{"compound": "AgCu₂Sn₄", "space_group": "R3̄m", "system": "(101̄1) face, film thickness 3.7 Å", "method": "r²SCAN", "remark": "doubtful", "mean density of states in a window of roughly ±0.2 eV centred on EF [states/eV per atom]": 0.460}
{"compound": "Mg₄Pt₂Ga₃", "space_group": "C2/m", "system": "(001) face, film thickness 10.9 Å", "method": "LDA", "remark": "doubtful", "mean density of states in a window of roughly ±0.2 eV centred on EF [states/eV per atom]": 0.400}
{"compound": "Pd4NiAl5", "space_group": "P4/mmm", "system": "(110) surface, 6.3 Å film", "method": "r2SCAN+rVV10", "mean density of states in a window of roughly ±0.2 eV centred on EF [states/eV per atom]": 0.401}
{"compound": "2H-gold", "system": "(112̄0) face, film thickness 4.3 Å", "method": "HSE03", "remark": "doubtful", "mean density of states in a window of roughly ±0.2 eV centred on EF [states/eV per atom]": 0.284}